First-principles data

With r2SCAN meta-GGA, we obtain for GaInO6Te (space group P4_2nm, no. 102) a work of adhesion to Ag(001) by r2SCAN of 1.12 J/m², an energy of the interface with Ag(001) by r2SCAN of 1.12 J/m² and a wetting ratio with Ag(001) by r2SCAN of 0.56.
With r2SCAN meta-GGA, we obtain for the barium yttrium tantalum oxide Ba2YTaO6 (space group I4/m, no. 87) (partner: Ag(001), face: (1 1 0)) a work of adhesion to Ag(001) by r2SCAN of 0.63 J/m².